Relaxed structures from a DFT study of the aqueous cleavage of the Y-O bond of Y(OH)F(H2O)-OY(OH)2(H2O) (a cluster model of Y2O3) by HF with H3O⁺; 3 further explicit waters, its parts already together

They can include metastable forms and fragments. Learned potentials proposed many of the starting structures.

An intermediate (2 F, 17 H, 10 O and 2 Y atoms, charge +1, singlet), relaxed in B3LYP-D4 in a continuum of water:
31
pbc="F F F"
O 2.245 -0.312 1.833
Y 1.692 0.686 -0.284
O 2.963 -1.199 -1.108
O 0.635 0.87 -2.325
O -0.023 -1.164 -0.115
Y -2.496 -0.817 -0.721
O -2.516 -0.997 1.681
O -1.57 -0.276 -2.661
F -4.534 -0.409 -1.063
F -2.597 -2.927 -0.9
O 0.212 1.825 0.922
O -0.306 0.07 2.804
O -2.128 1.458 -0.09
O 3.252 2.042 -0.553
H 1.422 -0.355 2.378
H 3.652 -1.032 -1.772
H 0.65 1.7 -2.824
H -0.287 0.399 -2.51
H -2.68 -1.876 2.057
H -2.287 2.115 -0.784
H 0.386 2.732 1.207
H 2.629 -1.203 1.843
H 0.266 -1.922 -0.653
H -1.554 -0.89 -3.409
H 2.514 -2.01 -1.397
H 0.004 -1.483 0.804
H -0.168 0.846 2.174
H -1.728 -0.63 2.168
H -1.211 1.672 0.301
H 3.994 2.636 -0.69
H -0.429 0.452 3.687

The products' complex (2 F, 17 H, 10 O and 2 Y atoms, charge +1, singlet), relaxed in B3LYP-D4 in a continuum of water:
31
pbc="F F F"
O -2.366 0.376 -0.225
Y 1.132 -1.387 -1.044
O 2.292 -2.835 0.475
O -0.602 -1.488 0.334
O 2.057 0.413 0.272
Y -1.508 2.243 1.055
O 0.297 2.276 -0.262
O -0.57 0.336 2.214
F -2.79 3.537 -0.022
F -0.853 3.576 2.563
O 0.333 0.525 -2.167
O 3.359 -1.242 -1.989
O -3.368 1.625 2.536
O 0.605 -2.756 -2.543
H -2.459 0.518 -1.179
H 3.046 -3.357 0.156
H -1.021 0.04 3.019
H -1.022 -2.332 0.552
H 0.697 3.126 -0.493
H -0.507 0.452 -2.643
H 0.239 1.297 -1.507
H -1.741 -0.409 -0.113
H 2.125 0.233 1.222
H -0.551 -0.458 1.587
H 1.785 -3.427 1.053
H 1.438 1.209 0.179
H 3.906 -0.459 -1.818
H -3.878 0.839 2.283
H -4.03 2.306 2.738
H 0.453 -3.315 -3.311
H 3.498 -1.465 -2.924

The products' complex (2 F, 17 H, 10 O and 2 Y atoms, charge +1, singlet), relaxed in B3LYP-D4 in a continuum of water:
31
pbc="F F F"
O 0.487 -0.93 2.188
Y 1.561 0.989 1.322
O -2.448 0.698 0.239
O 1.75 -0.011 -0.669
O -0.388 1.951 0.904
Y -2.252 -1.276 -0.945
O -0.312 -0.519 -1.987
O 2.065 1.789 3.263
F -1.124 -2.186 0.631
F -4.215 -1.938 -0.574
O 2.795 2.826 0.355
O -1.935 -3.223 -2.319
O 3.722 -0.151 1.599
O -3.152 -0.17 -2.9
H -0.153 -1.436 1.61
H -1.595 1.248 0.535
H 0.577 -0.303 -1.456
H 2.503 -0.528 -0.985
H 2.668 3.036 -0.584
H 3.917 -0.956 1.093
H 2.809 3.679 0.816
H 0.089 -0.886 3.07
H 4.061 -0.315 2.493
H 2.798 1.842 3.887
H -3.087 0.75 0.965
H -2.404 -4.047 -2.111
H -0.587 2.872 1.12
H -0.323 0.039 -2.778
H -1.033 -3.486 -2.564
H -4.099 0.039 -2.94
H -2.695 0.6 -3.275

The reactants' complex (2 F, 17 H, 10 O and 2 Y atoms, charge +1, singlet), relaxed in B3LYP-D4 in a continuum of water:
31
pbc="F F F"
O 0.623 1.794 2.742
Y -1.21 -0.409 -1.162
O -0.481 -2.505 -1.103
O 0.699 0.155 -2.1
O -0.856 -0.34 1.07
Y 1.236 -0.324 1.864
O 1.884 1.089 0.039
O 1.449 -2.231 0.538
F 1.151 -1.187 3.782
F 0.252 3.098 0.603
O 3.629 -0.319 2.097
O -3.534 -0.857 -0.651
O -2.313 -0.3 -3.294
O -1.522 1.949 -0.82
H 1.225 2.255 3.346
H 0.689 -2.405 -0.149
H 1.222 -0.504 -2.577
H 2.288 -2.442 0.102
H 1.517 0.713 -0.828
H -3.138 -0.778 -3.476
H 4.211 -0.132 1.343
H 0.444 2.419 1.966
H -1.465 0.228 1.565
H 4.095 -0.972 2.642
H -1.069 -3.208 -0.792
H -4.258 -0.524 -1.205
H -3.846 -0.79 0.265
H 1.383 1.936 0.16
H -1.791 -0.347 -4.11
H -0.836 2.436 -0.259
H -1.676 2.503 -1.6
